## As1 Br2 Pb4 Sb1 (P2/m)
PET-OMat-S (machine-learned potential) results
E$_{form}$: -0.42 eV atom⁻¹

## ScGa2AlN4 (Cmmm), +1% biaxial strain in the (010) plane
PET-MAD-S 1.6 (machine-learned potential) results
remark: without LO-TO splitting
highest-frequency Γ mode without LO–TO splitting: 715 cm⁻¹

## tetragonal BaCaFSb (P4/nmm)
SevenNet-l3i5+D3(BJ) (machine-learned potential) results
remark: doubtful: it relaxed to a cell whose proportions differ from the given one's by over 8%; without LO-TO splitting
highest-frequency Γ mode without LO–TO splitting: 229 cm⁻¹

## monoclinic Ga$_4$O$_8$Si (C2/m)
r2SCAN results
static dielectric constant: 10.6

## trigonal Br$_6$GeSbTl (P312)
WC results
harmonic mean of the directional hole effective masses: 0.461 m₀

## trigonal Ca$_2$F$_6$Sr (P$\bar{3}$1m)
GW (G₀W₀@HSE06) results
calculated lowest direct band-gap energy E$_{dir}$: 11.00 eV

## CoZn2Al6 (P-62m)
LDA results
density of electronic states g(E) within roughly 0.2 eV on either side of the Fermi level: 0.384 states/eV per atom

## rhombohedral CsNdO$_2$ (R$\bar{3}$m)
r2SCAN results
maximum site-projected spin moment: 2.917 μ_B

## tetragonal AlSc$_2$Zn (P4/mmm), +3% biaxial strain parallel to (110), zero out-of-plane strain
PET-OMAD-S (machine-learned potential) results
remark: without LO-TO splitting
highest-frequency Γ mode without LO–TO splitting: 256 cm⁻¹

## rhombohedral CrLiSe$_2$ (R3m)
r2SCAN results
remark: without LO-TO splitting
highest-frequency Γ mode without LO–TO splitting: 407 cm⁻¹

## Sr2CaO3 (P-3m1)
rigid-ion Morse (force field) results
Hill shear modulus: 48.00 GPa
E$_{VRH}$: 121.9 GPa
second-order elastic constant C$_{11}$: 147.0 GPa
second-order elastic constant C$_{12}$: 50.33 GPa
second-order elastic constant C$_{13}$: 66.02 GPa
second-order elastic constant C$_{33}$: 135.4 GPa

## Sr2CdH6 (Fm-3m), on the lattice of Ba2CdH6
r2SCAN results
calculated E$_g$: 1.67 eV